Crystal & Space group & Case & Theory & Result \\
\hline
ordered ZnS₀.₂₅Te₀.₁₂₅Se₀.₆₂₅ & Pm, monoclinic & - & GW (G0W0@PBE) & median energy of optical transitions 6.481 eV \\
YInCu₂Sn₂S₆ & C2, monoclinic & - & HSE06 & median energy of optical transitions 4.966 eV \\
Ca₄SnTe₅ & I4/mmm, tetragonal & - & PBEsol & median energy of optical transitions 3.484 eV \\
YScO₄ & Cm, monoclinic & - & LC-ωPBE & median energy of optical transitions 17.06 eV \\
HfS₂Cl₂ & C2/m, monoclinic & - & HSE06+D3(BJ) & median energy of optical transitions 7.980 eV \\
K4Li3AgTi2S8 & P1 & - & r2SCAN & median energy of optical transitions 5.252 eV; enthalpy of mixing ΔH_mix from the P1 end members K₂Ag₂TiS₄ and K₂Li₂TiS₄ 2.371 meV atom⁻¹ \\
CdAl₄As₄S & Cm, monoclinic & - & r²SCAN0 & median energy of optical transitions 6.279 eV \\
Li₁₀CuAgO₈ & C2/m, monoclinic & - & GW (G0W0@r²SCAN) & median energy of optical transitions 7.355 eV \\
alpha-cristobalite SiO₂ & - & neutral O vacancy (V_O), periodic cell with 24 atoms & r2SCAN & median energy of optical transitions 13.20 eV \\
LaCuS2 & R-3m & - & PBEsol0 & median energy of optical transitions 7.333 eV \\
ordered Sn₀.₄Ge₀.₆S₀.₂Te₀.₈ & Cm, monoclinic & - & PBEsol & median energy of optical transitions 1.462 eV \\
ScBiO3 & P-1 & - & PBEsol & median energy of optical transitions 6.007 eV \\